Computed values

When Pb<sub>3</sub>As<sub>4</sub>O<sub>9</sub> (R3) is calculated with DFT-HSE06, the theoretical band gap is 3.9 eV.

When La<sub>2</sub>MgO<sub>4</sub> (Pbam) is calculated with DFT-HSE06, the theoretical band gap is 3.7 eV.